DFT results

Compound & Functional & Result \\
\hline
NiSi$_{2}$(111)/Ru(0001) interface & r2SCAN+rVV10 & ideal work of separation (W$_{sep}$) 4.11 J m⁻²; shortest interfacial contact distance 2.26 Å; work function of NiSi$_{2}$ minus that of Ru -0.679 eV \\
Pt(110)/LaCuO$_{3}$(11-20) interface, lattice match 2 & r2SCAN+rVV10 & ideal work of separation (W$_{sep}$) 2.44 J m⁻²; shortest interfacial contact distance 1.96 Å; work function of Pt minus that of LaCuO$_{3}$ -0.515 eV \\